r²SCAN predicts that Nb$_{3}$BaO$_{8}$ (space group C2/m, #12) has a formation energy of -2.94 eV/atom.